Simulation summary

a-In–Ga–Zn–O with cation ratio In:Ga:Zn = 10:1:1, O atom (of a hydroxyl; neighbours Zn at 2.14 Å (which has 4 O), In at 2.24 Å (6 O), In at 2.38 Å (6 O); H at 0.988 Å; 0.99 Å from the defect) at interstitial H (charge -1; as a hydroxyl; nearest metals In at 2.6 Å, In at 2.6 Å, In at 2.8 Å, In at 2.9 Å and Zn at 2.9 Å) by r2SCAN meta-GGA (remark: such values missed their lab check; a learned potential made the glass; metals trap two of the electrons, and in HSE06 such forms are almost never as stable as charge +1; includes a lasting rearrangement of the glass) => NQCC C_Q for ¹⁷O -5.42 MHz, EFG asymmetry parameter η 0.27
amorphous In-Ga-Zn oxide (In:Ga:Zn = 1:4:1), O atom (bonded to 3 Ga; 2.85 Å from the defect) at an O vacancy (charge +2; the missing O was bonded to 3 Ga; nearest metals Ga at 2.4 Å, Ga at 2.8 Å, Ga at 2.9 Å, Ga at 3.2 Å and Ga at 3.3 Å) by HSE06 on r2SCAN geometries (remark: such values missed their lab check; a learned potential made the glass; includes a lasting rearrangement of the glass) => NQCC C_Q for ¹⁷O 4.87 MHz
amorphous In-Ga oxide (In:Ga = 1:2), O atom (bonded to 2 In and 1 Ga; 2.78 Å from the defect) at interstitial H (charge +1; as a hydroxyl; nearest metals Ga at 2.4 Å, In at 2.8 Å, Ga at 2.8 Å, In at 3.0 Å and Ga at 3.1 Å) by r2SCAN meta-GGA (remark: such values missed their lab check; a learned potential made the glass) => NQCC C_Q for ¹⁷O 5.91 MHz, EFG asymmetry parameter η 0.44
amorphous indium zinc oxide with an atomic In:Zn ratio of 5:1, O atom (bonded to 3 In and 1 Zn; 3.03 Å from the defect) at an O vacancy holding two H (charge 0; as two H on metals; the missing O was bonded to 3 In; nearest metals In at 1.8 Å, In at 2.3 Å, In at 2.4 Å, In at 3.1 Å and In at 3.3 Å) by HSE06 on r2SCAN geometries (remark: such values missed their lab check; a learned potential made the glass) => NQCC C_Q for ¹⁷O 2.06 MHz